With rev-vdW-DF2, we obtain for NbTe3 in P2_1/m, #11 a cell volume per atom of 27.1 Å³/atom.
With r2SCAN+rVV10, we obtain for Sc2InSe4 in C2/m an elastic shear modulus of 23 GPa and a modulus of elasticity in tension of 58 GPa.
Calculations on the (101) surface plane of SrCu4Sn2 in I4/mcm, #140 with DFT-PBEsol yield a workfunction of 3.93 eV.
With DFT-r2SCAN, we obtain for Y2CoSn6 in Cmmm an elastic shear modulus of 45 GPa and a modulus of elasticity in tension of 111 GPa.
With DFT-r2SCAN, we obtain for Li2Ga2TeSe3 in C2, #5 a bulk elastic modulus of 37 GPa.
With PBE0, we obtain for AuGe2Si21O48 in C2 a calculated band gap of 1.97 eV.
Calculations on the (001) surface plane of AgMoO2(AsO4) in Pnma, #62 with DFT-r2SCAN yield a surface energy of 0.31 J m-2.
With DFT-r2SCAN, we obtain for RuSi2 in Cmce, #64 an elastic shear modulus of 123 GPa and a modulus of elasticity in tension of 306 GPa.